Crystal, Space group, System, Theory, Remark, Result
Fe3Al2Si4, "Cmcm, no. 63", "r2SCAN-relaxed structure, a < c < b", HSE06 + Boltzmann transport with a constant mean free path, not checked against measurements, "three-axis-averaged transverse orbital Δρ/ρ(0) at Bℓ = 100 T nm (ℓ the mean free path) 0.43 %; three-axis-averaged transverse orbital Δρ/ρ(0) at Bℓ = 1000 T nm (ℓ the mean free path) 30 %; longitudinal Lorentz-force magnetoresistance Δρ/ρ0 (three-axis mean, B × mean free path = 100 T nm) 0.12 %; longitudinal Lorentz-force magnetoresistance Δρ/ρ0 (three-axis mean, B × mean free path = 1000 T nm) 4.4 %"
rock-salt TiC, Fm-3m, -, PBEsol + Boltzmann transport, the same calculation in r2SCAN missed its lab check, EMFP at 295 K (ρλ product / phonon-limited resistivity) 19.3 nm; current-weighted mean electron scattering length λ_mfp at 295 K 22.6 nm
a-In–Ga–Zn–O with cation ratio In:Ga:Zn = 5:1:3, -, "O atom (bonded to 1 In, 1 Ga and 2 Zn; to 2 In, 1 Ga and 1 Zn without the defect; 2.44 Å from the defect) at interstitial H (charge -1; as H on metal; nearest metals In at 1.9 Å, In at 2.1 Å, Ga at 2.2 Å, Zn at 3.0 Å and Zn at 3.1 Å)", r²SCAN, such values missed their lab check; a learned potential made the glass; usually not the lowest form at this charge, ¹⁷O C_Q 2.94 MHz; ηQ 0.67
gaseous SiH3(hmds), -, name: (bis(trimethylsilyl)amino)silane, binary-encounter-Bethe (BEB) theory on Hartree-Fock orbitals with an ωB97M-V threshold, not checked against measurements, Maxwellian electron-impact ionization rate coefficient at Te = 2 eV 5.2e-16 m³/s; Maxwellian electron-impact ionization rate coefficient at Te = 3 eV 4.7e-15 m³/s; Maxwellian electron-impact ionization rate coefficient at Te = 5 eV 3.4e-14 m³/s; Maxwellian electron-impact ionization rate coefficient at Te = 10 eV 1.9e-13 m³/s
amorphous InGaZnO4 (cooled at 270 K/ps), -, "In atom (bonded to 5 O and 1 H; to 5 O without the defect; 2.34 Å from the defect) at interstitial H (charge -1; as H on metal; nearest metals Ga at 1.7 Å, In at 2.3 Å, Ga at 2.5 Å, Ga at 2.6 Å and Zn at 3.1 Å)", r²SCAN, "not checked against measurements; a learned potential made the glass; usually not the lowest form at this charge; without the cell's charged background, about 0.2 eV higher per unit of positive charge; with the core hole its sign may differ", "initial-state contribution to the In 1s binding energy shift from the average over In atoms in the defect-free film 0.43 eV; In 1s BE shift (initial state only, same atom, defective minus pristine) 0.10 eV"
gas-phase dissociative electron attachment e⁻ + HfCp2Cl2 → HfCp2Cl + Cl⁻, -, -, ωB97M-V//ωB97X-D3(BJ), not checked against measurements, thermochemical threshold at 0 K 1.08 eV
detachment of one carbon atom from a C4* star to form CCC* and C* on Mo3Si(110) with Si termination, -, star-C4: three bare carbon atoms around a fourth, RPBE//rev-vdW-DF2, the surface itself rearranges, Ea from the adsorbed reactant 0.32 eV
SiCl(CH3)3 + BH3 → SiH(CH3)3 + BH2Cl (gas-phase ligand exchange), -, -, transition-state theory with Eckart tunneling on PBE0-D3(BJ)//ωB97X-D3(BJ), not checked against measurements, log10(k∞/cm³ molecule⁻¹ s⁻¹) at 100 °C -18.4; log10(k∞/cm³ molecule⁻¹ s⁻¹) at 200 °C -17.4; log10(k∞/cm³ molecule⁻¹ s⁻¹) at 300 °C -16.6; log10(k∞/cm³ molecule⁻¹ s⁻¹) at 400 °C -16.1
gas-phase ion-pair formation e⁻ + Nb(O)Me3 → NbMe3⁺ + O⁻ + e⁻, -, -, PBE0-D3(BJ)//ωB97X-D3(BJ), not checked against measurements, thermochemical threshold at 0 K 12.84 eV
a Si dangling bond (backed by three O) with added F near the interface of SiO2 on Si0.75Ge0.25(110) strained to Si, -, 4.3 Å into the amorphous SiO2 from interface 2, HISS, "one site in one model; the site was built around H, so may be tight; a lower structure may be missing; not checked against measurements", "E_bind of F (isolated-atom reference, positive = stable against loss of the atom), same charge 0 with and without the atom 7.07 eV; energy gain upon attaching an isolated fluorine atom with the electron chemical potential at the VBM of Si0.75Ge0.25 6.29 eV; fluorine binding energy referenced to the isolated atom (Fermi energy at the center of the Si0.75Ge0.25 bandgap, positive if favorable) 6.86 eV; energy gain on capture of a neutral F atom from vacuum (Fermi level at the Si0.75Ge0.25 conduction-band minimum, positive if exothermic) 7.07 eV"
single interstitial Mo atom in a-La2O3, -, "q = +2, midgap Fermi level, mean over the most stable site in each supercell", DD-PBE0 on r2SCAN geometries, not checked against measurements; a learned potential made the glass; charge or spin leaves the guest in some cells; the glass settled further in some cells; this method may prefer other sites, solution energy relative to a free Mo atom -4.24 eV
gas-phase dissociation ZrF2(NMe2)2 → ZrF2(NMe2) + NMe2, -, -, r2SCAN-D4//ωB97X-D3(BJ), not checked against measurements, energy required to break the bond at T = 0 K 3.52 eV
an isolated pair of neutral He and Fe atoms, -, "lowest electronic state found, relative to the separate atoms", scalar-relativistic MP2, not checked against measurements, interaction potential at an internuclear distance of 0.05 Å 10375.0 eV; interaction potential at an internuclear distance of 0.07 Å 6552.9 eV; interaction potential at an internuclear distance of 0.1 Å 3869.6 eV; interaction potential at an internuclear distance of 0.125 Å 2725.3 eV; interaction potential at an internuclear distance of 0.15 Å 2016.9 eV; interaction potential at an internuclear distance of 0.2 Å 1199.2 eV
reaction MoO2I2(g) + 2 H2(g) → Mo(s) + I2(g) + 2 H2O(g), -, -, optB88-vdW//rev-vdW-DF2, "this method missed its lab check, putting depositions too far uphill", "electronic energy of reaction 0.87 eV; free energy of reaction, ΔGr, at 200 °C and a partial pressure of 1 bar for each gas 1.15 eV; free energy of reaction, ΔGr, at 300 °C and a partial pressure of 1 bar for each gas 1.13 eV; free energy of reaction, ΔGr, at 400 °C and a partial pressure of 1 bar for each gas 1.13 eV"
O interstitial in an O-enriched TiN(001)/a-HfO2/TiN(001) stack (+5.2 O/nm²), -, "1.8 angstrom from the electrode's outer atomic plane at interface no. 2, 8.6×10¹³ per square centimetre", r²SCAN, one site in one model; the defect moves or rebonds away from this site; includes a wider rearrangement of the stack; not checked against measurements, "defect formation energy for electrons exchanged with the electrode Fermi level, with respect to O2 molecules -1.67 eV"
diamond cubic Si, Fd-3m, "interstitial Ta, net spin 3 μB at charge +2 and 2 μB at charge +1", HSE06 + one-dimensional multiphonon theory, "the spin is unsure; other routes probably dominate; such values missed their lab check badly, and real capture can be far faster", "hole trapping cross-section at 300 K, direct multiphonon mechanism, trap charge +1 before capture 2.4e-18 cm²; hole trapping cross-section at 150 K, direct multiphonon mechanism, trap charge +1 before capture 4.1e-19 cm²; hole trapping cross-section at 450 K, direct multiphonon mechanism, trap charge +1 before capture 6.5e-18 cm²; hole capture coefficient Cp at 300 K by direct multiphonon capture, initial charge state +1 3.8e-11 cm³/s; activation energy of the hole capture cross section near 300 K for charge state +1 0.07 eV"